{"compound": "monoclinic HfO2", "space_group": "P21/c", "system": "C on O's site next to La on Hf's site, charge -2, spin 1/2, on the O site with 4 Hf at a mean 2.20 Å, about C1 symmetry, nucleus: Hf with 6 O at 2.09 to 2.26 Å and 1 C at 2.20 Å, 2.2 Å from the atom with the most spin", "method": "HSE06", "net spin on the atom (in its Voronoi cell) [electrons]": 0.013, "net d spin on the atom (in its PAW sphere) [electrons]": 0.009}
{"compound": "tetragonal rutile tin dioxide", "system": "Ga-H pair (Ga(Sn)–Hᵢ), charge +1, spin 1/2, about C1 symmetry, nucleus: Sn with 6 O at 2.06 to 2.07 Å, 4.77 Å from the atom with the most spin", "method": "DD-PBE0 on HSE06 geometries", "net spin on the atom (in its Voronoi cell) [electrons]": 0.000}